According to r2SCAN+rVV10, amorphous Zn40B24Ge18Si18 oxide (remark: a learned potential made the glass) has a density of 3.840 g/cm³, a Young's modulus of 74.3 GPa, a mean coordination of the cations of 3.97, a mean bond length of 1.768 Å and a formation energy of -2.14 eV/atom.